{"formula": "MoSi2", "sg": "I4/mmm", "case": "Si self-interstitial", "xc": "PBEsol + transition-state theory with r2SCAN vibrations", "remark": "the same calculation in r2SCAN missed its lab check on diffusion in compounds", "log10 of the defect's own diffusion coefficient in cm²/s at 300 °C (in the basal plane)": -5.7}